crystal  symmetry  system  functional  energy of formation [eV]
tetragonal SrMgPd₅P₂  P4/mmm, no. 123  neutral Mg antisite on the Sr site (Mg_Sr), 36-atom cell, from the pure elements  PET-OMat-S (machine-learned potential)  1.27
monoclinic In₂Al₂N₃P  Pm, no. 6  neutral Al antisite on the In site (Al_In) (next to 2 N and 2 P), under -2.4% of biaxial strain in the (001) plane (on the ordered crystal's own axes), 32-atom cell, from the pure elements  PBEsol  -3.02
orthorhombic Ca₂TiO₄  Fddd, no. 70  neutral Xe interstitial defect (Xeᵢ), 28-atom cell, from the pure elements  r2SCAN  4.52
tetragonal Zr₂CoZn  P4/mmm, no. 123  neutral Co-site vacancy (V_Co), 32-atom cell, from the pure elements  r2SCAN  1.72